Crystal; Space group; Method; Result; measured
orthorhombic SmPd₃Tl₅; No. 38; DFT (r2SCAN); "density 11.95 g cm⁻³; energy relative to the most stable decomposition products 95 meV/atom; density of states at the Fermi energy 0.49 per eV per atom"; -
triclinic FeO (ferrous oxide); No. 2; r2SCAN+U; "density 2.71 g cm⁻³; energy relative to the most stable decomposition products 192 meV/atom"; FeO (wüstite, NaCl type, Fm-3m): density = 5.7 g/cm³ (iron-deficient Fe1-xO)
tetragonal YbFe₄Ge₂; No. 136; DFT (r2SCAN); "density 8.48 g cm⁻³; energy relative to the most stable decomposition products 75 meV/atom; cohesion energy 4.27 eV per atom; density of states at the Fermi energy 0.70 per eV per atom"; -
trigonal Ba₂SnAs₂Se₆; No. 147; DFT (r2SCAN); "density 4.84 g cm⁻³; energy relative to the most stable decomposition products 59 meV/atom; cohesion energy 3.59 eV per atom"; -
orthorhombic ScNiC₂; No. 38; DFT (r2SCAN); "density 5.01 g cm⁻³; energy relative to the most stable decomposition products -14 meV/atom; cohesion energy 6.37 eV per atom; density of states at the Fermi energy 0.29 per eV per atom"; -
Ag2PdO2; Immm; r2SCAN+rVV10; "density 8.81 g cm⁻³; energy relative to the most stable decomposition products 29 meV/atom; cohesion energy 3.64 eV per atom"; -
monoclinic SbOF (antimony(III) oxyfluoride); No. 11; DFT-PBE; "density 5.18 g cm⁻³; energy relative to the most stable decomposition products 92 meV/atom; cohesion energy 4.01 eV per atom"; -
trigonal NaVMoCl₆; No. 149; r2SCAN+U+rVV10; "density 2.91 g cm⁻³; energy relative to the most stable decomposition products 35 meV/atom"; -